- AlN [P63mc], ordered substitutional alloy with Si occupying 1/8 of the Al sites, WZ structure, P3m1 Al7SiN8 cell, charge state q = 0, tension ∥ [0001], other σ_ij = 0: r2SCAN meta-GGA (remark: not checked against measurements; run without spin, though a magnetic state lies lower at the highest stress; earlier instabilities weren't tested) theoretical tensile strength, taken at the first true-stress peak 31.8 GPa, engineering tensile strain at peak stress 12.5 %, Δσ_ideal/σ_ideal(pure host) -25.5 %